Calculated properties

a freestanding (100)-oriented monoclinic Hf₀.₅Zr₀.₅O₂ (P21/c) thin film with a thickness of 6 cation layers (hafnium and zirconium occupying alternate planes, 4 H₂O added to each face of the 27 Å² cell) was studied in one-shot HSE06 on r2SCAN+rVV10 orbitals and geometries (remark: the same calculation in r2SCAN+rVV10 missed its lab check), where its E_surf (mean of both faces, relative to the crystal and free H2O at 0 K) equals -0.60 J m-2 and its energy of adsorption on the initially bare film, per H₂O (negative when energetically favoured) equals -0.994 eV.
Within optB88-vdW//rev-vdW-DF2, the (211) surface of Al3Sc (Pm-3m) (outer planes as cut: Al2/AlSc/Al2/AlSc at depths of 0.0/0.8/1.7/2.5 Å) (remark: not checked against measurements) is found to have an E_surf (at mid-range chemical potentials) of 1.45 J m-2.
Within PBEsol on r2SCAN+rVV10 geometries, a freestanding (100)-oriented monoclinic ZrO₂ (P21/c) thin film with a thickness of 5 cation layers (uncovered surfaces) (remark: not checked against measurements) is found to have an E_surf (mean of both faces) of 1.83 J m-2, a relative energy with the bulk monoclinic (P21/c) phase set to zero of 633.0 meV per cation and a vacuum-level difference ΔE_vac between the two sides (absolute value) of 0.23 eV.
Within PBEsol on r2SCAN+rVV10 geometries, a free-standing θ-Al₂O₃(001) slab (C2/m) with 6 cation layers (indices based on a 11.8 × 2.9 × 5.6 Å unit cell, 2×1 supercell, coverage of 2 H₂O per 34 Å² on each side) (remark: the same calculation in r2SCAN+rVV10 missed its lab check) is found to have an E_surf (mean of both faces, relative to the crystal and free H2O at 0 K) of -0.25 J m-2 and an energy of adsorption on the initially bare film, per H₂O (negative when energetically favoured) of -2.775 eV.
The (100) surface of Ni2Si (Pnma) (outer planes as cut: Ni/Ni/Si/Si at depths of 0.0/0.6/0.9/1.2 Å, axes: 5.0 × 3.7 × 7.0 Å) was studied in r2SCAN+rVV10//rev-vdW-DF2 (remark: not checked against measurements), where its E_surf equals 2.28 J m-2.
As measured, Pt (Fm-3m) has a mean surface energy of 2.28 J/m² (solid at melting point). the (775) cubic Pt surface (#225) (miscut from (111), without reconstruction) was studied in r2SCAN+rVV10 on rescaled PBEsol geometries (remark: not checked against measurements; run without spin, though a magnetic state lies lower), where its E_surf equals 2.10 J m-2.
The (110) surface of CoSi (P213) (outer planes as cut: Si/Si/CoSi/Co at depths of 0.0/0.4/1.0/1.6 Å) was studied in r2SCAN+rVV10//rev-vdW-DF2 (remark: not checked against measurements), where its E_surf (at mid-range chemical potentials) equals 2.65 J m-2.
Within r2SCAN+rVV10//rev-vdW-DF2, the (101̄1) face of hexagonal palladium silicide (Pd₂Si) (#189) (outer planes as cut: Pd/Pd/Pd/Pd at depths of 0.0/0.3/0.6/1.1 Å) (remark: not checked against measurements) is found to have an E_surf (at mid-range chemical potentials) of 2.13 J m-2.
Within PBEsol on r2SCAN+rVV10 geometries, a free-standing (101) film of 12 cation layers cut from monoclinic (P21/c) HfO2 (bare) (remark: not checked against measurements) is found to have an E_surf (mean of both faces) of 1.76 J m-2, a relative energy with the bulk monoclinic (P21/c) phase set to zero of 374.9 meV per cation and a vacuum-level difference ΔE_vac between the two sides (absolute value) of 0.01 eV.
The (10-12) surface of WAl5 (P6322) (outer planes as cut: AlW/Al2/Al2/Al2 at depths of 0.0/0.5/1.0/1.5 Å) was studied in rev-vdW-DF2 (remark: not checked against measurements), where its E_surf (at mid-range chemical potentials) equals 2.19 J m-2, its E_surf (Al-poor limit) equals 2.17 J m-2 and its E_surf (Al-rich limit) equals 2.20 J m-2.
a freestanding ZnO thin film with (100) surfaces and 12 cation layers derived from the Fm-3m rocksalt structure (uncovered surfaces) was studied in LDA on r2SCAN+rVV10 geometries (remark: not checked against measurements), where its E_surf (mean of both faces) equals 0.97 J m-2, its energy referenced to the bulk hexagonal wurtzite (P63mc) crystal equals 307.8 meV per cation, its energy of the crystal that it was cut from relative to the bulk wurtzite (P63mc) phase equals 216.6 meV per cation and its vacuum-level difference ΔE_vac between the two sides (absolute value) equals 0.00 eV.
Within PBEsol, the (310) face of tungsten silicide (WSi₂) (C11b structure, unreconstructed, vicinal to (110)) (remark: not checked against measurements) is found to have an E_surf of 2.84 J m-2.
Within rev-vdW-DF2, the (101) face of orthorhombic rhodium silicide (Rh₂Si) (#62) (outer planes as cut: Rh/Si/Si/Rh at depths of 0.0/0.2/1.3/1.5 Å, axes: 5.5 × 3.9 × 7.4 Å) (remark: not checked against measurements) is found to have an E_surf (at mid-range chemical potentials) of 2.51 J m-2, an E_surf (Si-poor limit) of 2.62 J m-2 and an E_surf (Si-rich limit) of 2.41 J m-2.
a free-standing (110) film of 16 cation layers cut from rock salt (Fm-3m) GaN (bare) was studied in r2SCAN on r2SCAN+rVV10 geometries (remark: not checked against measurements), where its E_surf (mean of both faces) equals 0.73 J m-2, its energy referenced to the bulk hexagonal wurtzite (P63mc) crystal equals 1000.8 meV per cation, its energy of the crystal that it was cut from relative to the bulk wurtzite (P63mc) phase equals 929.5 meV per cation and its vacuum-level difference ΔE_vac between the two sides (absolute value) equals 0.00 eV.
The (010) surface of ZrSi2 (Cmcm) (outer planes as cut: Si/Zr/Si2/Zr at depths of 0.0/0.8/2.9/5.0 Å, axes: 3.7 × 14.8 × 3.7 Å) was studied in optB88-vdW//rev-vdW-DF2 (remark: not checked against measurements), where its E_surf equals 1.78 J m-2.
Within LDA on r2SCAN+rVV10 geometries, a free-standing (101) film of 4 cation layers cut from anatase (I41/amd) TiO2 (2×1 cell, with 4 HF taken up on each face per 39 Å² cell) (remark: not checked against measurements) is found to have an E_surf (mean of both faces, relative to the crystal and free HF at 0 K) of -1.39 J m-2 and an energy of adsorption on the initially bare film, per HF (negative when energetically favoured) of -1.309 eV.